First-principles data

formula  space group  functional  result
BaMn$_2$P$_2$  I4/mmm  r2SCAN  electron density-of-states effective mass 0.57 m_0; effective electron mass m$_n$* in the direction of lowest mass 0.26 m_0; m*$_e$ along the heaviest axis 0.84 m_0; splitting between the lowest and next conduction bands at the conduction band minimum 0.66 eV; hole density-of-states effective mass 1.95 m_0; effective hole mass m$_h$* along the direction of smallest mass 0.73 m_0
AlCr$_3$N$_4$  Pm-3m  r2SCAN  electron density-of-states effective mass 0.97 m_0; effective electron mass m$_n$* in the direction of lowest mass 0.28 m_0; m*$_e$ along the heaviest axis 0.28 m_0; splitting between the lowest and next conduction bands at the conduction band minimum 0.00 eV; hole density-of-states effective mass 1.92 m_0; effective hole mass m$_h$* along the direction of smallest mass 0.96 m_0
NbVO$_5$  Cmcm  r2SCAN+rVV10  electron density-of-states effective mass 1.56 m_0; effective electron mass m$_n$* in the direction of lowest mass 0.31 m_0; splitting between the lowest and next conduction bands at the conduction band minimum 0.03 eV; hole density-of-states effective mass 13.95 m_0; effective hole mass m$_h$* along the direction of smallest mass 1.70 m_0; splitting between the top two valence bands at the VBM 0.02 eV
GaSn$_2$I$_5$  I4/mcm  r2SCAN+rVV10  electron density-of-states effective mass 0.84 m_0; effective electron mass m$_n$* in the direction of lowest mass 0.22 m_0; m*$_e$ along the heaviest axis 49.89 m_0; splitting between the lowest and next conduction bands at the conduction band minimum 0.81 eV; hole density-of-states effective mass 3.82 m_0; effective hole mass m$_h$* along the direction of smallest mass 0.98 m_0